| Compound | Case | Method | Remark | ΔE vs. polar Pca21 film [meV per formula unit] |
|---|---|---|---|---|
| vacancy-compensated Y-doped Pca2₁ HfO2, Y on 6.25% of cation sites and vacancies on 1.56% of O sites | clamped to the polar phase's (001) plane at -3% biaxial strain, in its own lowest orientation, one quasi-random Hf30Y2O63 cell | DFT (r2SCAN) | not checked against measurements | -61.5 |
| neodymium-doped ZrO2, monoclinic P21/c polymorph, 6.25% cation-site substitution, 1.56% of O sites vacant as compensation | clamped to the polar phase's (001) plane at -2% biaxial strain, in its own lowest orientation, one quasi-random Zr30Nd2O63 cell | r2SCAN+rVV10 | not checked against measurements | -4.7 |
| antipolar Pbca phase of ZrO2 with Gd substituted on 12.5% of the cation sites and 3.12% of the O sites vacant for charge compensation | clamped to the polar phase's (111) plane at +2% biaxial strain, in its own lowest orientation, one quasi-random Zr28Gd4O62 cell | r2SCAN+rVV10 | not checked against measurements; the polar phase is strongly distorted; a more distorted form of the stress-free polar phase is lower | -22.1 |
| antipolar Pbca phase of HfO2 with La substituted on 6.25% of the cation sites and 1.56% of the O sites vacant for charge compensation | clamped to the polar phase's (111) plane at +1% biaxial strain, in its own lowest orientation, one quasi-random Hf30La2O63 cell | DFT (r2SCAN) | not checked against measurements | -8.5 |
| tetragonal (P42/nmc) Hf0.5Zr0.5O2 with Zn on 3.12% of the cation sites and compensating vacancies on 1.56% of the O sites | clamped to the polar phase's (111) plane at 0% biaxial strain, in its own lowest orientation, one quasi-random Zr16Hf15ZnO63 cell | DFT (LDA) | the same calculation in r2SCAN+rVV10 missed its lab check | 21.0 |
| lutetium-doped Hf0.5Zr0.5O2, monoclinic P21/c polymorph, 6.25% cation-site substitution, 1.56% of O sites vacant as compensation | clamped to the polar phase's (001) plane at 0% biaxial strain, in its own lowest orientation, one quasi-random Hf15Zr15Lu2O63 cell | HSE06 on r2SCAN+rVV10 geometries | not checked against measurements | -46.8 |
| tetragonal (P42/nmc) Hf0.5Zr0.5O2 | clamped to the polar phase's (101) plane at -2% biaxial strain, in its own lowest orientation, one quasi-random Hf16Zr16O64 cell | DFT (LDA) | the same calculation in r2SCAN+rVV10 missed its lab check | 37.1 |
| antipolar orthorhombic (Pbca) HfO2 with Gd on 6.25% of the cation sites and compensating vacancies on 1.56% of the O sites | clamped to the polar phase's (111) plane at 0% biaxial strain, in its own lowest orientation, one quasi-random Hf30Gd2O63 cell | DFT (r2SCAN) | not checked against measurements | -12.9 |
| lanthanum-doped ZrO2, monoclinic P21/c polymorph, 6.25% cation-site substitution, 1.56% of O sites vacant as compensation | clamped to the polar phase's (001) plane at 0% biaxial strain, in its own lowest orientation, one quasi-random Zr30La2O63 cell | DFT (r2SCAN) | not checked against measurements | -18.3 |
| polar orthorhombic (Pca21) ZrO2 with Ga on 6.25% of the cation sites and compensating vacancies on 1.56% of the O sites | clamped to the polar phase's (001) plane at -3% biaxial strain, in its own lowest orientation, one quasi-random Zr30Ga2O63 cell | DFT (LDA) | not checked against measurements | -57.5 |
| (La, Nb) co-doped monoclinic HfO2 (P21/c) with 6.25% La and 6.25% Nb on the cation sites | clamped to the polar phase's (001) plane at -2% biaxial strain, in its own lowest orientation, one quasi-random Hf28La2Nb2O64 cell | r2SCAN+rVV10 | not checked against measurements | -12.6 |
| HfO2 in the tetragonal P42/nmc structure with Sc replacing 6.25% of the cations, charge-balanced by vacancies on 1.56% of the O sites | clamped to the polar phase's (111) plane at +2% biaxial strain, in its own lowest orientation, one quasi-random Hf30Sc2O63 cell | r2SCAN+rVV10 | this method missed its lab check; the tetragonal cell is distorted, and is tetragonal only on average | 27.2 |
| monoclinic P21/c phase of ZrO2 with 1.56% uncompensated vacancies on the O sublattice | clamped to the polar phase's (001) plane at +2% biaxial strain, in its own lowest orientation, Zr32O63 cell | DFT (PBEsol) | not checked against measurements | -76.2 |
| Hf0.5Zr0.5O2 in the tetragonal P42/nmc structure with Gd replacing 12.5% of the cations, charge-balanced by vacancies on 3.12% of the O sites | clamped to the polar phase's (001) plane at 0% biaxial strain, in its own lowest orientation, one quasi-random Hf14Zr14Gd4O62 cell | DFT (PBEsol) | the same calculation in r2SCAN+rVV10 missed its lab check; the tetragonal cell is distorted, and is tetragonal only on average | -6.2 |
| strontium-doped HfO2, monoclinic P21/c polymorph, 6.25% cation-site substitution, 3.12% of O sites vacant as compensation | clamped to the polar phase's (111) plane at 0% biaxial strain, in its own lowest orientation, one quasi-random Hf30Sr2O62 cell | HSE06 on r2SCAN+rVV10 geometries | not checked against measurements; the monoclinic phase is strongly distorted | 6.3 |
| Ce-doped monoclinic HfO2 (P21/c) with 6.25% of cation sites substituted | clamped to the polar phase's (001) plane at +1% biaxial strain, in its own lowest orientation, one quasi-random Hf30Ce2O64 cell | r2SCAN+rVV10 | not checked against measurements | -26.5 |
| yttrium-doped HfO2, monoclinic P21/c polymorph, 12.5% cation-site substitution, 3.12% of O sites vacant as compensation | clamped to the polar phase's (001) plane at -2% biaxial strain, in its own lowest orientation, one quasi-random Hf28Y4O62 cell | DFT (LDA) | not checked against measurements | -3.3 |
| vacancy-compensated Be-doped Pca2₁ ZrO2, Be on 3.12% of cation sites and vacancies on 1.56% of O sites | clamped to the polar phase's (001) plane at 0% biaxial strain, in its own lowest orientation, one quasi-random Zr31BeO63 cell | DFT (LDA) | not checked against measurements | 0.1 |
| oxygen-deficient ferroelectric o-phase Hf0.5Zr0.5O2 (Pca2_1), uncompensated, O-site vacancy fraction 3.12% | clamped to the polar phase's (111) plane at +2% biaxial strain, in its own lowest orientation, one quasi-random Hf16Zr16O62 cell | DFT (r2SCAN) | not checked against measurements | 0.0 |
| Sn-doped monoclinic Hf0.5Zr0.5O2 (P21/c) with 6.25% of cation sites substituted | clamped to the polar phase's (111) plane at +2% biaxial strain, in its own lowest orientation, one quasi-random Hf15Zr15Sn2O64 cell | DFT (PBEsol) | not checked against measurements | -14.8 |
| ZrO2 with the tetragonal P42/nmc structure | clamped to the polar phase's (011) plane at +1% biaxial strain, in its own lowest orientation | DFT (PBEsol) | the same calculation in r2SCAN+rVV10 missed its lab check | 39.4 |
| t-HfO2 (P42/nmc) with 3.12% N on the anion sites and 1.56% compensating O vacancies (per O site) | clamped to the polar phase's (001) plane at -2% biaxial strain, in its own lowest orientation, Hf32O61N2 cell | HSE06 on r2SCAN+rVV10 geometries | the same calculation in r2SCAN+rVV10 missed its lab check; the tetragonal cell is distorted, and is tetragonal only on average | 38.9 |
| antipolar o-ZrO2 (Pbca) with uncompensated V_O on 3.12% of O sites | clamped to the polar phase's (111) plane at +2% biaxial strain, in its own lowest orientation, Zr32O62 cell | DFT (r2SCAN) | not checked against measurements | 1.0 |
| lutetium-doped ZrO2, monoclinic P21/c polymorph, 6.25% cation-site substitution, 1.56% of O sites vacant as compensation | clamped to the polar phase's (001) plane at +2% biaxial strain, in its own lowest orientation, one quasi-random Zr30Lu2O63 cell | DFT (LDA) | not checked against measurements | -66.0 |
| monoclinic (P21/c) Hf0.5Zr0.5O2 with La on 6.25% of the cation sites and Ta on 6.25% of the cation sites | clamped to the polar phase's (001) plane at 0% biaxial strain, in its own lowest orientation, one quasi-random Hf14Zr14La2Ta2O64 cell | DFT (r2SCAN) | not checked against measurements | -28.6 |
| Sn-doped polar orthorhombic HfO2 (Pca2₁) with Sn on 6.25% of cation sites | clamped to the polar phase's (111) plane at -2% biaxial strain, in its own lowest orientation, one quasi-random Hf30Sn2O64 cell | DFT (PBEsol) | not checked against measurements | -0.5 |
| monoclinic (P21/c) HfO2 with Ti on 12.5% of the cation sites | clamped to the polar phase's (001) plane at 0% biaxial strain, in its own lowest orientation, one quasi-random Hf28Ti4O64 cell | DFT (PBEsol) | not checked against measurements | -60.5 |
| antipolar orthorhombic (Pbca) Hf0.5Zr0.5O2 with Ba on 6.25% of the cation sites and compensating vacancies on 3.12% of the O sites | clamped to the polar phase's (111) plane at +2% biaxial strain, in its own lowest orientation, one quasi-random Hf15Zr15Ba2O62 cell | HSE06 on r2SCAN+rVV10 geometries | not checked against measurements; the polar phase is strongly distorted | -5.9 |
| antipolar Pbca phase of HfO2 with Gd substituted on 12.5% of the cation sites and 3.12% of the O sites vacant for charge compensation | clamped to the polar phase's (111) plane at 0% biaxial strain, in its own lowest orientation, one quasi-random Hf28Gd4O62 cell | DFT (LDA) | not checked against measurements | -3.0 |
| antipolar Pbca phase of ZrO2 with Zn substituted on 3.12% of the cation sites and 1.56% of the O sites vacant for charge compensation | clamped to the polar phase's (001) plane at +2% biaxial strain, in its own lowest orientation, one quasi-random Zr31ZnO63 cell | DFT (PBEsol) | not checked against measurements | -14.4 |
| aluminum and tantalum co-doped tetragonal-phase ZrO2 (P42/nmc), at 6.25% and 6.25% of cation sites, respectively | clamped to the polar phase's (001) plane at 0% biaxial strain, in its own lowest orientation, one quasi-random Zr28Al2Ta2O64 cell | DFT (LDA) | the same calculation in r2SCAN+rVV10 missed its lab check | 2.8 |
| erbium-doped HfO2, monoclinic P21/c polymorph, 6.25% cation-site substitution, 1.56% of O sites vacant as compensation | clamped to the polar phase's (001) plane at +2% biaxial strain, in its own lowest orientation, one quasi-random Hf30Er2O63 cell | HSE06 on r2SCAN+rVV10 geometries | not checked against measurements | -86.0 |